First-principles data

freestanding anatase-phase (I41/amd) TiO<sub>2</sub> nanosheet with (101) faces and 2 cation layers, clean surface by r²SCAN+rVV10 (remark: not checked against measurements; these methods wrongly put other TiO2 phases below rutile) → excess energy over the rutile-type (P42/mnm) bulk crystal 462.1 meV per cation, excess energy of the underlying bulk polymorph over bulk rutile (P42/mnm) -4.3 meV per cation